formula  symmetry  theory  remark  result
yttrium oxytelluride  I4/mmm  MS2  doubtful: it includes the strain energy of another functional's geometry  heat of formation -3.2 eV per atom
ruthenium  -  PET-OMat-S (machine-learned potential)  without LO-TO splitting  highest Γ-point phonon frequency 247 cm⁻¹